Simulation summary

Within DFT (PBEsol), As2 Ir2 Zr1 [I4/mmm, no. 139] (in the ZrCo2As2 lattice) is found to have a density of states within about 0.2 eV of the Fermi level of 0.632 states/eV per atom.